| formula | space group | functional | result |
|---|---|---|---|
| YIn7Se20 | Cm, No. 8 | HSE | computed Eg^SOC 1.39 eV |
| Ra4SrHf5O15 | R-3m, No. 166 | HSE | computed Eg^SOC 5.09 eV |
| Zr7TiO16 | P1 | HSEsol | computed Eg^SOC 4.82 eV; density 5.99 g/cc; energy above the convex hull of competing phases 37 meV/atom |
| WTe3O12 | P-1, No. 2 | HSE | computed Eg^SOC 3.60 eV |
| MgCd16Be7O24 | Pm, No. 6 | r2SCANh | computed Eg^SOC 1.96 eV; density 6.40 g/cc; energy above the convex hull of competing phases 93 meV/atom |
| ordered ZnTe0.875S0.125 | F-43m, No. 216 | HSE | computed Eg^SOC 1.37 eV |
| Zn12W11MoO48 | C2, No. 5 | r2SCANh | computed Eg^SOC 4.02 eV; density 7.78 g/cc; energy above the convex hull of competing phases 0 meV/atom |
| Hg7Zn24SnS32 | Cm, No. 8 | r2SCANh | computed Eg^SOC 1.50 eV; density 5.05 g/cc; energy above the convex hull of competing phases 33 meV/atom |
| CdZn15Ge16As8P24 | P1 | r2SCANh | computed Eg^SOC 1.81 eV; density 4.53 g/cc; energy above the convex hull of competing phases 7 meV/atom |
| Sr8Cu16O15S | Fmm2, No. 42 | HSE | computed Eg^SOC 3.11 eV; density 5.41 g/cc; energy above the convex hull of competing phases 82 meV/atom |
| Sr16Y7AlTa8O48 | I4/m, No. 87 | HSE | computed Eg^SOC 5.28 eV |
| Ca15CdGe16O48 | Cm | r2SCANh | computed Eg^SOC 3.81 eV; density 5.36 g/cc; energy above the convex hull of competing phases 67 meV/atom |
| Sc16W15MoN48 | R3 | r2SCANh | computed Eg^SOC 2.33 eV; density 7.66 g/cc; energy above the convex hull of competing phases 67 meV/atom |
| SrMg8Zn15S24 | P1 | r2SCANh | computed Eg^SOC 3.82 eV; density 3.33 g/cc; energy above the convex hull of competing phases 47 meV/atom |
| Sr5ZnNb36O96 | C2, No. 5 | HSE | computed Eg^SOC 3.39 eV |
| Ca7ZnZr12O32 | Cm, No. 8 | HSE | computed Eg^SOC 5.17 eV |
| ordered Ba0.875Sr0.125As2S4 | P1, No. 1 | HSEsol | computed Eg^SOC 2.72 eV; density 3.71 g/cc; energy above the convex hull of competing phases 52 meV/atom |
| Pb16O15Se | Cm, No. 8 | r2SCAN+rVV10 | computed Eg^SOC 1.82 eV |
| Ga8Al8As8P7N | P1, No. 1 | r2SCANh | computed Eg^SOC 1.51 eV; density 4.02 g/cc; energy above the convex hull of competing phases 120 meV/atom |
| barium phosphide (Ba3P2) | I-42d, No. 122 | HSE | computed Eg^SOC 0.75 eV; density 4.42 g/cc; energy above the convex hull of competing phases -29 meV/atom |
| ScCd8Ga7P8S8 | P1 | r2SCANh | computed Eg^SOC 2.45 eV; density 4.41 g/cc; energy above the convex hull of competing phases 74 meV/atom |
| Mg8Hg8Zn16TeSe31 | Cm, No. 8 | HSEsol | computed Eg^SOC 1.71 eV; density 5.66 g/cc; energy above the convex hull of competing phases 30 meV/atom |
| Sr7MgTa16O48 | Cm, No. 8 | r2SCANh | computed Eg^SOC 4.73 eV; density 7.61 g/cc; energy above the convex hull of competing phases 19 meV/atom |
| Li15AgTa16O48 | P-1, No. 2 | r2SCANh | computed Eg^SOC 3.18 eV; density 7.15 g/cc; energy above the convex hull of competing phases 111 meV/atom |
| Y18Cu6TiSi5S42 | R3, No. 146 | HSEsol | computed Eg^SOC 2.50 eV; density 4.17 g/cc; energy above the convex hull of competing phases 7 meV/atom |
| YSc24In7S48 | R3 | r2SCANh | computed Eg^SOC 2.36 eV; density 3.39 g/cc; energy above the convex hull of competing phases 46 meV/atom |
| Hf7SnO16 | P1, No. 1 | HSE | computed Eg^SOC 5.15 eV |
| Mg23Zn8GeS32 | P-42m, No. 111 | r2SCANh | computed Eg^SOC 2.49 eV; density 2.57 g/cc; energy above the convex hull of competing phases 57 meV/atom |
| ordered Mg0.875Cd0.125AlON | P1, No. 1 | HSE | computed Eg^SOC 3.85 eV; density 3.39 g/cc; energy above the convex hull of competing phases 107 meV/atom |
| Hg7Zn8SnS16 | P1, No. 1 | r2SCANh | computed Eg^SOC 1.18 eV; density 5.84 g/cc; energy above the convex hull of competing phases 77 meV/atom |
| Cd7Zn8SnTe12Se4 | P1 | HSEsol | computed Eg^SOC 0.90 eV; density 5.75 g/cc; energy above the convex hull of competing phases 57 meV/atom |
| Zn8Ge4Si4P15N | P1 | r2SCANh | computed Eg^SOC 1.82 eV; density 3.90 g/cc; energy above the convex hull of competing phases 66 meV/atom |